## FeCo4Ga in C2/m, dilute W solute
r²SCAN results
heat of solution of W: 0.72 eV
heat of solution of W at saturation: 0.72 eV
change of volume by one atom of W: 4.4 Å³

## TaV2C2 in R-3m, dilute W solute
r²SCAN results
heat of solution of W: 0.53 eV
heat of solution of W at saturation: 0.55 eV
change of volume by one atom of W: 1.8 Å³

## Hf2Nb2Rh in I4/mmm, dilute W solute
r²SCAN results
heat of solution of W: -0.12 eV
heat of solution of W at saturation: 0.12 eV
change of volume by one atom of W: -2.9 Å³

## Co28Al in I-43m, dilute W solute
r²SCAN results
heat of solution of W: 0.26 eV
heat of solution of W at saturation: 0.26 eV
change of volume by one atom of W: 1.4 Å³